[LDA] Sn2SrZn2(010) surface (space group P21/m), 9.0 Å film: density of states N(E) averaged over approximately EF ± 0.2 eV = 0.325 states/eV per atom
[r²SCAN] IrCo8 (space group I4/mmm), (001) surface, 7.0 Å film: density of states N(E) averaged over approximately EF ± 0.2 eV = 0.746 states/eV per atom, spin polarization near EF = -62.85 %, maximum local spin moment = 2.061 Bohr magnetons
[HSE] AgAuIn2Ni(11-20) surface (space group P3m1), 8.8 Å film (remark: doubtful): density of states N(E) averaged over approximately EF ± 0.2 eV = 0.381 states/eV per atom
[r2SCAN+SOC] Al5LaY4(101) surface (space group P4/mmm), 10.6 Å film: density of states N(E) averaged over approximately EF ± 0.2 eV = 0.652 states/eV per atom